{"compound": "a shorted capacitor of polar (Pca21) Hf0.5Zr0.5O2 (111) between Ru(0001) electrodes", "system": "6 cation planes thick, ordered alloy, hcp Ru strained to fit the film, single domain, polarization counted from cubic fluorite, with Ga in place of all the outermost cations and 1/2 O removed for each outermost cation at its top interface", "method": "r2SCAN+rVV10", "remark": "not checked against measurements; an interface reacted; such voltages were far off in lab checks, mostly with the wrong sign", "(φ_n^top − φ_n^bottom)/e at zero displacement field [V]": 0.45}
{"compound": "capacitor at V = 0 (film: wurtzite Al0.67Sc0.33N (0001), both electrodes: TiN (111) with Ti termination)", "system": "8 cation planes thick, ordered alloy with zigzag chains of the rarer cation, rock-salt TiN strained to fit the film, abrupt single-domain model, with Mo in place of the metal of the electrode's first plane at its top interface", "method": "r2SCAN+rVV10", "remark": "not checked against measurements; the electrode is strained by up to 5.6%; an electrode reconstructed; such voltages were far off in lab checks, mostly with the wrong sign", "(φ_n^top − φ_n^bottom)/e at zero displacement field [V]": 0.09}
{"compound": "capacitor at V = 0 (film: wurtzite AlN (0001), both electrodes: TiN (111) with Ti termination)", "system": "8 cation planes thick, rock-salt TiN strained to fit the film, abrupt single-domain model, with 1/3 N added for each outermost cation at its top interface", "method": "r2SCAN+rVV10", "remark": "not checked against measurements; such voltages were far off in lab checks, mostly with the wrong sign", "(φ_n^top − φ_n^bottom)/e at zero displacement field [V]": 0.68}
{"compound": "a shorted capacitor of polar (Pca21) Hf0.5Zr0.5O2 (001) between Mo(110) electrodes", "system": "8 cation planes thick, ordered alloy, bcc Mo strained to fit the film, abrupt single-domain model, polarization counted from cubic fluorite, with 1/2 O added for each outermost cation at its top interface", "method": "TASK on r2SCAN+rVV10 geometries", "remark": "not checked against measurements; such voltages were far off in lab checks, mostly with the wrong sign", "(φ_n^top − φ_n^bottom)/e at zero displacement field [V]": -0.07}
{"compound": "wurtzite Al0.67Sc0.33N(0001) film sandwiched between two Pt(111) electrodes under short-circuit boundary conditions", "system": "8 cation planes thick, ordered alloy with zigzag chains of the rarer cation, fcc Pt strained to fit the film, abrupt single-domain model, with Hf in place of all the outermost cations at its top interface", "method": "TASK on r2SCAN+rVV10 geometries", "remark": "not checked against measurements; such voltages were far off in lab checks, mostly with the wrong sign", "(φ_n^top − φ_n^bottom)/e at zero displacement field [V]": -0.01}
{"compound": "shorted capacitor of wurtzite Al0.67Sc0.33N (0001) on Pt(111) and under W-ended WN(0001)", "system": "8 cation planes thick, ordered alloy with zigzag chains of the rarer cation, fcc Pt and NiAs-type WN strained to fit the film, abrupt single-domain model", "method": "RPBE on r2SCAN+rVV10 geometries", "remark": "not checked against measurements; such voltages were far off in lab checks, mostly with the wrong sign", "(φ_n^top − φ_n^bottom)/e at zero displacement field [V]": -0.79}